Calculated properties

When Sc3Fe7B2 (P63/mmc) is calculated with r2SCAN meta-GGA, the heat of formation is -0.3 eV per atom.

We ran r2SCAN meta-GGA on Ca3Ag4Al7 (Immm) and found that its heat of formation is -0.3 eV per atom.